Calculations on tris(acetylacetonato)ruthenium adsorbed on a full inhibitor layer of (dimethylamino)trimethylsilane (bound by SiMe3(NMe2) + H* → SiC3H9* + C2H7N; 0.7 per nm²) on SiOCH, modeled as methylated amorphous SiO2 with 2.8 Si-CH3 and 1.4 OH per nm² (surface cell area 1.45 nm²) with transition-state theory on optB88-vdW//r²SCAN+rVV10 (remark: not checked against measurements; crowded by its periodic images; one patch of a glass that a learned potential made; the slab may have a lower form; with estimated vibrations) yield an activation energy of non-dissociative desorption at 250 °C (Arrhenius) of 1.42 eV, a log10 k_des (k_des in s⁻¹) for desorption of the intact molecule at 150 °C of 2.4, a log10 k_des (k_des in s⁻¹) for desorption of the intact molecule at 250 °C of 5.6 and a log10 k_des (k_des in s⁻¹) for desorption of the intact molecule at 350 °C of 7.8.